RPBE on rescaled PBEsol geometries run on cobalt (space group Fm-3m), [011]-oriented step edge on the (100) face, unreconstructed, one layer high, from the vicinal (3 -1 1) surface with terraces 3.7 Å wide (remark: the same calculation in r2SCAN+rVV10 missed its lab check) finished: step energy per repeat unit along the edge = 161 meV, formation energy per unit length of step edge = 64.0 meV/Å
RPBE on rescaled PBEsol geometries run on molybdenum disilicide, [1-10]-oriented step edge on the (110) face, C11b structure, unreconstructed, one layer high, from the vicinal (3 3 -2) surface with terraces 11.7 Å wide, third lowest-energy edge termination in PBEsol at midway chemical potentials, whose least coordinated atom is Mo with 5 neighbours, with 1 fewer Si atom per period than the crystal and its terraces would have (remark: the same calculation in r2SCAN+rVV10 missed its lab check) finished: formation energy per step period at the center of the chemical potential range bounded by the pure elements = 1181 meV, step energy per unit length at chemical potentials midway between the pure-element limits = 258.7 meV/Å, ledge energy per edge period in equilibrium with a pure molybdenum reservoir = 832 meV, ledge energy per edge period in equilibrium with a pure silicon reservoir = 1531 meV